PBEsol predicts that Al substituting for Ge in a sheet of GeO (6.25% Al) (remark: doubtful) has a valence band maximum below the vacuum level of 4.2 eV.
HSE06 gives a freestanding sheet of CuNiC₄N₄ (remark: doubtful: the run may have ended in a false, metastable or unconverged electronic or spin state) a valence band maximum below the vacuum level of 6.2 eV.